Computed values

- Mo4Te7Se [Cm]: r²SCAN+rVV10 (remark: doubtful) conduction-band effective mass 0.65 mₑ
- PbGeBr4 [#10]: HSE06 conduction-band effective mass 0.39 mₑ